DFT results

Zn2HfO4 (Fd-3m) by DFT-PBEsol => shear modulus (VRH average) 47.44 GPa, Young's modulus (Voigt–Reuss–Hill average) 130.3 GPa, C11 208.1 GPa, C12 154.3 GPa, C44 69.36 GPa